Task: estimate the r2SCAN+rVV10 result for AlCa2LiC2 (Ibam).
Answer: formation enthalpy 0.0 eV/atom

Q: What does r2SCAN+rVV10 give for Rb3Ba3SbAs2 (P-62m)?
A: The formation enthalpy is -0.9 eV/atom.

Task: estimate the DFT (r2SCAN) result for Be3Na2O4 (R32).
Answer: formation enthalpy -2.4 eV/atom

Task: estimate the r2SCAN+rVV10 result for bulk Janus 2H-MoSeS.
Answer: formation enthalpy -0.9 eV/atom

Q: What does r2SCAN+rVV10 give for InTe (C2/m)?
A: The formation enthalpy is -0.4 eV/atom.
Experiment gives InTe (I4/mcm) a formation enthalpy of -17.2 kcal/mol, or -0.373 eV/atom (298 K).

Q: What does DFT (r2SCAN) give for FeLuB2 (Pnma)?
A: The formation enthalpy is -0.5 eV/atom.

Q: What does r2SCAN+rVV10 give for CsInO2 (I-42d)?
A: The formation enthalpy is -1.7 eV/atom.

Q: What does DFT (r2SCAN) give for OsZrTe (F-43m)?
A: The formation enthalpy is -0.6 eV/atom.

Q: What does r2SCAN+D4 give for wurtsalt ZrZnN2?
A: The formation enthalpy is -1.2 eV/atom.

Task: estimate the r2SCAN+D3 result for RhBaN (P4/mmm).
Answer: formation enthalpy -0.6 eV/atom

Task: estimate the DFT (PBEsol) result for YTh3C2 (R3m).
Answer: formation enthalpy -0.2 eV/atom

Q: What does DFT (r2SCAN) give for SI2 (P42nm)?
A: The formation enthalpy is 0.1 eV/atom.

Q: What does r2SCAN+D4 give for 1T-ZrS2 (P-3m1)?
A: The formation enthalpy is -1.8 eV/atom.
In the lab, it shows a formation enthalpy of -577.4 kJ/mol (hexagonal, 298 K).

Q: What does DFT (r2SCAN) give for BaCsIF2 (I4mm)?
A: The formation enthalpy is -3.1 eV/atom.

Q: What does DFT (r2SCAN) give for ordered Rb0.25Na0.75MgF3 (R32)?
A: The formation enthalpy is -3.5 eV/atom.

Task: estimate the DFT (r2SCAN) result for Sc3PbC (Pm-3m).
Answer: formation enthalpy -0.8 eV/atom